1. MoPd12Sn3 [P4/mmm], neutral Sn vacancy (site 2 of 2), 32-atom cell: r²SCAN (remark: doubtful) net spin magnetization integrated over the cell 1.703 μ_B
2. K2NaGaI4 [P2/m], Se substituting for I (next to 2 Ga, 3 K and 1 Na), 12.5% Se: optB88-vdW net spin magnetization integrated over the cell 0.991 μ_B, highest spin moment of any atom 0.378 μ_B
3. chalcopyrite CuInTe2, W replacing In, 1 in 8: PBEsol net spin magnetization integrated over the cell 1.002 μ_B, highest spin moment of any atom 0.648 μ_B
4. beta-GaS, Fe replacing Ga, 1 in 16: TASK net spin magnetization integrated over the cell 5 μ_B, highest spin moment of any atom 3.737 μ_B
5. RaCuB2O5 [C2, no. 5], Au replacing Cu, 1 in 6: r²SCAN (remark: doubtful) net spin magnetization integrated over the cell 6 μ_B
6. ThTlTe2Cl [P-1, no. 2], Se replacing Cl, 1 in 6: r²SCAN (remark: doubtful: the moment doesn't fit the electron count, so bands are partly filled on this k-mesh) net spin magnetization integrated over the cell 0.679 μ_B, highest spin moment of any atom 0.220 μ_B
7. YSiTe3 [P-31m, no. 162], Sb replacing Te, 1 in 18: revTPSS net spin magnetization integrated over the cell 1 μ_B, highest spin moment of any atom 0.234 μ_B
8. Ga2Si2O7 [P21/c, no. 14], Pb replacing Ga, 1 in 8: r2SCAN+rVV10 net spin magnetization integrated over the cell 1 μ_B, highest spin moment of any atom 0.194 μ_B
9. In2Al2P3As [P3m1], neutral In vacancy (site 2 of 2), 32-atom cell: r²SCAN (remark: doubtful: the moment doesn't fit the electron count, so bands are partly filled on this k-mesh) net spin magnetization integrated over the cell 1.136 μ_B, highest spin moment of any atom 0.456 μ_B
10. Ca4IrO6 [R-3c, no. 167], P replacing O, 8.33% P: SOGGA (remark: doubtful: the moment doesn't fit the electron count, so bands are partly filled on this k-mesh) net spin magnetization integrated over the cell 0.638 μ_B, highest spin moment of any atom 0.163 μ_B
11. In7P4As3 [R3m, no. 160], Ru replacing In (site 1 of 7), 1 in 21: r²SCAN (remark: doubtful) net spin magnetization integrated over the cell 0.416 μ_B, highest spin moment of any atom 0.222 μ_B
12. YMoN3 [C2/c], Ta substituting for Mo, 1 in 8: r²SCAN net spin magnetization integrated over the cell 1 μ_B, highest spin moment of any atom 0.534 μ_B
13. K2InBiCl6 [R3, no. 146], neutral K vacancy (site 2 of 2), 30-atom cell: r2SCAN+rVV10 (remark: doubtful: the moment doesn't fit the electron count, so bands are partly filled on this k-mesh) net spin magnetization integrated over the cell 0.778 μ_B, highest spin moment of any atom 0.263 μ_B
14. Zr2TiGeO8 [Cmmm], N substituting for O (next to 1 Ge and 2 Zr), 1 in 32: r2SCAN+D3(BJ) net spin magnetization integrated over the cell 1 μ_B, highest spin moment of any atom 0.660 μ_B
15. PdSeO3, neutral Pd vacancy in a sheet, 40-atom cell: r2SCAN+rVV10 net spin magnetization integrated over the cell 0.000 μ_B, highest spin moment of any atom 0.331 μ_B
16. Be2BO3F [R-3c, no. 167], Si replacing B, 1 in 6: r2SCAN+D3(BJ) net spin magnetization integrated over the cell 1 μ_B, highest spin moment of any atom 0.133 μ_B